r²SCAN predicts that D024 Ni3Ti has a vibrational contribution to the free energy at 50 K of 40 meV/atom, a vibrational contribution to the free energy at 100 K of 38 meV/atom, a vibrational contribution to the free energy at 200 K of 26 meV/atom, a vibrational contribution to the free energy at 298 K of 3 meV/atom, a vibrational contribution to the free energy at 600 K of -108 meV/atom and a vibrational contribution to the free energy at 1000 K of -314 meV/atom.
r²SCAN predicts that ZnCu2SiTe2Se2 (Fmm2) has a vibrational contribution to the free energy at 50 K of 28 meV/atom, a vibrational contribution to the free energy at 100 K of 23 meV/atom, a vibrational contribution to the free energy at 200 K of 1 meV/atom, a vibrational contribution to the free energy at 298 K of -33 meV/atom, a vibrational contribution to the free energy at 600 K of -178 meV/atom and a vibrational contribution to the free energy at 1000 K of -429 meV/atom.
r2SCAN+rVV10 gives AgAlSiSe4 (I-4) a vibrational contribution to the free energy at 50 K of 35 meV/atom, a vibrational contribution to the free energy at 100 K of 30 meV/atom, a vibrational contribution to the free energy at 200 K of 9 meV/atom, a vibrational contribution to the free energy at 298 K of -21 meV/atom, a vibrational contribution to the free energy at 600 K of -158 meV/atom and a vibrational contribution to the free energy at 1000 K of -397 meV/atom.
r²SCAN predicts that NdMg12 (I4/mmm) has a vibrational contribution to the free energy at 50 K of 33 meV/atom, a vibrational contribution to the free energy at 100 K of 30 meV/atom, a vibrational contribution to the free energy at 200 K of 12 meV/atom, a vibrational contribution to the free energy at 298 K of -16 meV/atom, a vibrational contribution to the free energy at 600 K of -144 meV/atom and a vibrational contribution to the free energy at 1000 K of -374 meV/atom.
r2SCAN+rVV10 gives Zn3TeSe2 (Cc) a vibrational contribution to the free energy at 50 K of 26 meV/atom, a vibrational contribution to the free energy at 100 K of 21 meV/atom, a vibrational contribution to the free energy at 200 K of -1 meV/atom, a vibrational contribution to the free energy at 298 K of -35 meV/atom, a vibrational contribution to the free energy at 600 K of -182 meV/atom and a vibrational contribution to the free energy at 1000 K of -436 meV/atom.
r²SCAN gives Heusler Co2ZrSn (Fm-3m) a vibrational contribution to the free energy at 50 K of 32 meV/atom, a vibrational contribution to the free energy at 100 K of 29 meV/atom, a vibrational contribution to the free energy at 200 K of 13 meV/atom, a vibrational contribution to the free energy at 298 K of -15 meV/atom, a vibrational contribution to the free energy at 600 K of -142 meV/atom and a vibrational contribution to the free energy at 1000 K of -370 meV/atom.
r2SCAN+rVV10 predicts that CrSeS (P6_3mc) has a vibrational contribution to the free energy at 50 K of 43 meV/atom, a vibrational contribution to the free energy at 100 K of 40 meV/atom, a vibrational contribution to the free energy at 200 K of 27 meV/atom, a vibrational contribution to the free energy at 298 K of 4 meV/atom, a vibrational contribution to the free energy at 600 K of -107 meV/atom and a vibrational contribution to the free energy at 1000 K of -313 meV/atom.
r2SCAN+rVV10 gives InYTeSe (R3m) a vibrational contribution to the free energy at 50 K of 17 meV/atom, a vibrational contribution to the free energy at 100 K of 9 meV/atom, a vibrational contribution to the free energy at 200 K of -22 meV/atom, a vibrational contribution to the free energy at 298 K of -65 meV/atom, a vibrational contribution to the free energy at 600 K of -241 meV/atom and a vibrational contribution to the free energy at 1000 K of -533 meV/atom.
r²SCAN gives bertrandite Be4Si2O9H2 a vibrational contribution to the free energy at 50 K of 133 meV/atom, a vibrational contribution to the free energy at 100 K of 133 meV/atom, a vibrational contribution to the free energy at 200 K of 130 meV/atom, a vibrational contribution to the free energy at 298 K of 122 meV/atom, a vibrational contribution to the free energy at 600 K of 73 meV/atom and a vibrational contribution to the free energy at 1000 K of -40 meV/atom.
r2SCAN+rVV10 gives Ga2BaSiSe6 (P1) a vibrational contribution to the free energy at 50 K of 30 meV/atom, a vibrational contribution to the free energy at 100 K of 24 meV/atom, a vibrational contribution to the free energy at 200 K of 1 meV/atom, a vibrational contribution to the free energy at 298 K of -33 meV/atom, a vibrational contribution to the free energy at 600 K of -178 meV/atom and a vibrational contribution to the free energy at 1000 K of -431 meV/atom.
r²SCAN gives BaAg(CO3)2 (C2/c) a vibrational contribution to the free energy at 50 K of 92 meV/atom, a vibrational contribution to the free energy at 100 K of 90 meV/atom, a vibrational contribution to the free energy at 200 K of 77 meV/atom, a vibrational contribution to the free energy at 298 K of 58 meV/atom, a vibrational contribution to the free energy at 600 K of -34 meV/atom and a vibrational contribution to the free energy at 1000 K of -205 meV/atom.
r2SCAN+U gives MnAg6F12 (R-3) a vibrational contribution to the free energy at 50 K of 36 meV/atom, a vibrational contribution to the free energy at 100 K of 31 meV/atom, a vibrational contribution to the free energy at 200 K of 10 meV/atom, a vibrational contribution to the free energy at 298 K of -20 meV/atom, a vibrational contribution to the free energy at 600 K of -156 meV/atom and a vibrational contribution to the free energy at 1000 K of -394 meV/atom.
r²SCAN gives SrBiO2I (Cmcm) a vibrational contribution to the free energy at 50 K of 38 meV/atom, a vibrational contribution to the free energy at 100 K of 33 meV/atom, a vibrational contribution to the free energy at 200 K of 13 meV/atom, a vibrational contribution to the free energy at 298 K of -17 meV/atom, a vibrational contribution to the free energy at 600 K of -151 meV/atom and a vibrational contribution to the free energy at 1000 K of -386 meV/atom.
r2SCAN+rVV10 gives In2ZnTe2Se2 (P1) a vibrational contribution to the free energy at 50 K of 22 meV/atom, a vibrational contribution to the free energy at 100 K of 15 meV/atom, a vibrational contribution to the free energy at 200 K of -11 meV/atom, a vibrational contribution to the free energy at 298 K of -50 meV/atom, a vibrational contribution to the free energy at 600 K of -210 meV/atom and a vibrational contribution to the free energy at 1000 K of -483 meV/atom.
r²SCAN gives hexagonal chromium disilicide a vibrational contribution to the free energy at 50 K of 62 meV/atom, a vibrational contribution to the free energy at 100 K of 62 meV/atom, a vibrational contribution to the free energy at 200 K of 56 meV/atom, a vibrational contribution to the free energy at 298 K of 42 meV/atom, a vibrational contribution to the free energy at 600 K of -37 meV/atom and a vibrational contribution to the free energy at 1000 K of -198 meV/atom.
r²SCAN predicts that K2YF5 (dipotassium yttrium pentafluoride) (Pnma) has a vibrational contribution to the free energy at 50 K of 40 meV/atom, a vibrational contribution to the free energy at 100 K of 37 meV/atom, a vibrational contribution to the free energy at 200 K of 22 meV/atom, a vibrational contribution to the free energy at 298 K of -2 meV/atom, a vibrational contribution to the free energy at 600 K of -120 meV/atom and a vibrational contribution to the free energy at 1000 K of -334 meV/atom.
r2SCAN+rVV10 predicts that Au2K3RbAs2 (Pm) has a vibrational contribution to the free energy at 50 K of 17 meV/atom, a vibrational contribution to the free energy at 100 K of 9 meV/atom, a vibrational contribution to the free energy at 200 K of -22 meV/atom, a vibrational contribution to the free energy at 298 K of -65 meV/atom, a vibrational contribution to the free energy at 600 K of -242 meV/atom and a vibrational contribution to the free energy at 1000 K of -535 meV/atom.
r2SCAN+rVV10 gives Mg2GeI6 (P-31m) a vibrational contribution to the free energy at 50 K of 18 meV/atom, a vibrational contribution to the free energy at 100 K of 10 meV/atom, a vibrational contribution to the free energy at 200 K of -20 meV/atom, a vibrational contribution to the free energy at 298 K of -62 meV/atom, a vibrational contribution to the free energy at 600 K of -235 meV/atom and a vibrational contribution to the free energy at 1000 K of -524 meV/atom.
r²SCAN gives Al5Ba4 (P6_3/mmc) a vibrational contribution to the free energy at 50 K of 25 meV/atom, a vibrational contribution to the free energy at 100 K of 20 meV/atom, a vibrational contribution to the free energy at 200 K of -5 meV/atom, a vibrational contribution to the free energy at 298 K of -40 meV/atom, a vibrational contribution to the free energy at 600 K of -192 meV/atom and a vibrational contribution to the free energy at 1000 K of -453 meV/atom.
r²SCAN gives ZnCN2 (I-42d) a vibrational contribution to the free energy at 50 K of 105 meV/atom, a vibrational contribution to the free energy at 100 K of 103 meV/atom, a vibrational contribution to the free energy at 200 K of 94 meV/atom, a vibrational contribution to the free energy at 298 K of 78 meV/atom, a vibrational contribution to the free energy at 600 K of -2 meV/atom and a vibrational contribution to the free energy at 1000 K of -158 meV/atom.
r2SCAN+U gives V2Mn2MgO8 (Amm2) a vibrational contribution to the free energy at 50 K of 70 meV/atom, a vibrational contribution to the free energy at 100 K of 69 meV/atom, a vibrational contribution to the free energy at 200 K of 59 meV/atom, a vibrational contribution to the free energy at 298 K of 43 meV/atom, a vibrational contribution to the free energy at 600 K of -44 meV/atom and a vibrational contribution to the free energy at 1000 K of -213 meV/atom.
r2SCAN+U predicts that Co3NiLa4O12 (P-1) has a vibrational contribution to the free energy at 50 K of 59 meV/atom, a vibrational contribution to the free energy at 100 K of 57 meV/atom, a vibrational contribution to the free energy at 200 K of 47 meV/atom, a vibrational contribution to the free energy at 298 K of 29 meV/atom, a vibrational contribution to the free energy at 600 K of -63 meV/atom and a vibrational contribution to the free energy at 1000 K of -242 meV/atom.
r²SCAN predicts that BaSn2 (P-3m1) has a vibrational contribution to the free energy at 50 K of 16 meV/atom, a vibrational contribution to the free energy at 100 K of 8 meV/atom, a vibrational contribution to the free energy at 200 K of -24 meV/atom, a vibrational contribution to the free energy at 298 K of -68 meV/atom, a vibrational contribution to the free energy at 600 K of -246 meV/atom and a vibrational contribution to the free energy at 1000 K of -542 meV/atom.
r²SCAN gives GaScLa2O6 (P2_1/c) a vibrational contribution to the free energy at 50 K of 58 meV/atom, a vibrational contribution to the free energy at 100 K of 57 meV/atom, a vibrational contribution to the free energy at 200 K of 46 meV/atom, a vibrational contribution to the free energy at 298 K of 28 meV/atom, a vibrational contribution to the free energy at 600 K of -65 meV/atom and a vibrational contribution to the free energy at 1000 K of -245 meV/atom.